DFT results

We ran PBE+U on Rb2Ni6O7 (Pnnm) and found that its lattice constant a is 9.869 Å, its lattice constant b is 9.984 Å and its lattice constant c is 3.952 Å.

We ran PBEsol on ordered In0.5Ga1.5O3 (Cm) (-1% biaxial strain in the (010) plane) and found that its lattice constant a is 12.47 Å, its lattice constant b is 3.161 Å, its lattice constant c is 5.882 Å, its density is 6.171 g/cm³, its mean distance to the nearest neighbour is 1.882 Å and its shortest distance from In to its first shell of neighbours is 2.103 Å.

We ran PBE on MgO2 (R-3m) and found that its lattice constant a is 3.204 Å, its lattice constant c is 10.46 Å, its density is 3.015 g/cm³, its mean distance to the nearest neighbour is 1.693 Å and its shortest distance from Mg to another atom is 2.103 Å. Measurements on MgO2 (Pa-3) find a density of 3.3 g/cm³.

When CoCuAl (Imma) (at 4 GPa) is calculated with PBEsol, the lattice constant a is 4.559 Å, the lattice constant b is 4.669 Å, the lattice constant c is 6.712 Å, the density is 6.948 g/cm³, the mean distance to the nearest neighbour is 2.440 Å and the shortest distance from Co to its first shell of neighbours is 2.334 Å.

When WPbSi2O8 (Pmmm) (at 7.5 GPa) is calculated with PBE, the lattice constant a is 2.983 Å, the lattice constant b is 6.422 Å, the lattice constant c is 6.584 Å, the density is 7.575 g/cm³, the mean distance to the nearest neighbour is 1.875 Å and the mean distance from the W site to its 6 nearest neighbours is 1.973 Å.

We ran r2SCAN on Zr2WVO8 (Cmmm) (-1.5% biaxial strain in the (001) plane) and found that its lattice constant a is 6.619 Å, its lattice constant b is 6.695 Å, its lattice constant c is 6.398 Å, its density is 6.386 g/cm³, its mean distance to the nearest neighbour is 1.966 Å and its shortest distance from V to its first shell of neighbours is 1.999 Å.

We ran PBE+U on NaMnZn2F7 (Imma) and found that its lattice constant a is 7.246 Å, its lattice constant b is 7.392 Å and its lattice constant c is 10.47 Å.

We ran PBEsol on Ga6PAs2Sb3 (Pm) (-0.5% uniaxial strain along [010]) and found that its lattice constant a is 7.179 Å, its lattice constant b is 4.125 Å, its lattice constant c is 10.15 Å, its density is 5.330 g/cm³, its mean distance to the nearest neighbour is 2.469 Å and its shortest distance from P to its first shell of neighbours is 2.349 Å.

We ran PBEsol on Cd5S3Se2 (R3m) (+0.75% uniaxial strain along [0001]) and found that its lattice constant a is 4.186 Å, its lattice constant c is 51.82 Å, its density is 5.172 g/cm³, its mean distance to the nearest neighbour is 2.558 Å, its shortest distance from S to its first shell of neighbours is 2.528 Å and its longest distance from S to its first shell of neighbours is 2.548 Å.

When body-centered tetragonal ZnO is calculated with r2SCAN, the lattice constant a is 5.513 Å, the lattice constant c is 3.249 Å, the density is 5.474 g/cm³ and the mean distance to the nearest neighbour is 1.939 Å. Experimentally, ZnO (P63mc) has a density of 5.61 g/cm³ (bulk).

We ran PBE on ordered W0.75Mo0.25O3 (Pmm2) (+0.75% biaxial strain in the (001) plane) and found that its lattice constant a is 5.387 Å, its lattice constant b is 10.78 Å, its lattice constant c is 3.988 Å, its density is 6.018 g/cm³, its mean distance to the nearest neighbour is 1.839 Å and its shortest distance from W to its first shell of neighbours is 1.771 Å.

We ran PBE on thortveitite-type Zn2V2O7 (at 3 GPa) and found that its lattice constant a is 6.561 Å, its lattice constant b is 8.510 Å, its lattice constant c is 5.007 Å, its density is 4.235 g/cm³, its mean distance to the nearest neighbour is 1.774 Å and its shortest distance from V to its first shell of neighbours is 1.706 Å.

We ran r2SCAN on Ga-II (I-43d) (-1.6% uniaxial strain along [111]) and found that its lattice constant a is 5.975 Å, its density is 6.516 g/cm³, its mean distance to the nearest neighbour is 2.772 Å, its shortest distance from Ga to its first shell of neighbours is 2.772 Å, its longest distance from Ga to its first shell of neighbours is 2.826 Å and its mean transverse strain is 0.684 %. Experimentally, unstrained Ga (orthorhombic, Cmce) has a density of 5.93 g/cm³ (298 K).

We ran LDA on Ti4Si3Ge (Cmmm) and found that its lattice constant a is 7.194 Å, its lattice constant b is 8.403 Å, its lattice constant c is 3.748 Å, its density is 5.106 g/cm³ and its mean distance to the nearest neighbour is 2.588 Å.

We ran PBEsol on CoPdCu (P-3m1) (-1.5% biaxial strain in the (0001) plane) and found that its lattice constant a is 2.572 Å, its lattice constant c is 12.68 Å, its density is 10.47 g/cm³, its mean distance to the nearest neighbour is 2.537 Å, its shortest distance from Cu to its first shell of neighbours is 2.502 Å and its longest distance from Cu to its first shell of neighbours is 2.644 Å.

We ran PBE+U on RbK2Mn2O4 (Cmcm) and found that its lattice constant a is 6.341 Å, its lattice constant b is 9.936 Å and its lattice constant c is 10.95 Å.

When KMg2Se2 (I4/mmm) (at 1.5 GPa) is calculated with PBE, the lattice constant a is 4.409 Å, the lattice constant c is 13.92 Å, the density is 3.015 g/cm³, the mean distance to the nearest neighbour is 2.874 Å and the mean distance from the Mg site to its 4 nearest neighbours is 2.670 Å.

We ran rVV10 on FeBr3 (R-3) and found that its lattice constant a is 6.480 Å, its lattice constant c is 17.86 Å, its density is 4.535 g/cm³, its mean distance to the nearest neighbour is 2.481 Å, its shortest distance from Fe to its first shell of neighbours is 2.481 Å and its longest distance from Fe to its first shell of neighbours is 2.667 Å. In experiments on it, a = 6.42, c = 18.4 Å (α-TiCl3 type, X-ray diffraction) and the density is 4.5 g/cm³ (hexagonal).

When Mg2CdO3 (Immm) (-3% biaxial strain in the (001) plane) is calculated with PBEsol, the lattice constant a is 2.993 Å, the lattice constant b is 4.314 Å, the lattice constant c is 9.582 Å, the density is 5.611 g/cm³, the mean distance to the nearest neighbour is 2.082 Å and the shortest distance from Cd to its first shell of neighbours is 2.157 Å.

When Ti3BC2 (I4/mmm) (at 16 GPa) is calculated with PBE, the lattice constant a is 3.047 Å, the lattice constant c is 12.88 Å, the density is 4.957 g/cm³, the mean distance to the nearest neighbour is 2.114 Å and the mean distance from the Ti site to its 6 nearest neighbours is 2.152 Å.

We ran PBE+D3(BJ) on PbHgSe2 (P-6m2) (at 0.5 GPa) and found that its lattice constant a is 4.320 Å, its lattice constant c is 16.40 Å, its density is 7.088 g/cm³, its mean distance to the nearest neighbour is 2.718 Å, its shortest distance from Pb to its first shell of neighbours is 2.854 Å and its longest distance from Pb to its first shell of neighbours is 2.854 Å.

When ordered Sn0.5Si0.5O2 (P2_1/c) (+1.2% biaxial strain in the (001) plane) is calculated with r2SCAN, the lattice constant a is 5.332 Å, the lattice constant b is 4.592 Å, the lattice constant c is 5.266 Å, the density is 5.863 g/cm³, the mean distance to the nearest neighbour is 1.820 Å and the shortest distance from O to its first shell of neighbours is 1.747 Å.

When InGa2As3 (Imm2) (at 1 GPa) is calculated with PBEsol, the lattice constant a is 4.076 Å, the lattice constant b is 12.23 Å, the lattice constant c is 5.777 Å, the density is 5.522 g/cm³, the mean distance to the nearest neighbour is 2.464 Å and the shortest distance from Ga to its first shell of neighbours is 2.437 Å.

When an isolated sheet of ZnIn2S4 is calculated with PBE+D3(BJ), the lattice constant a is 3.883 Å, the mean distance to the nearest neighbour is 2.425 Å and the height between the outermost atoms is 9.460 Å.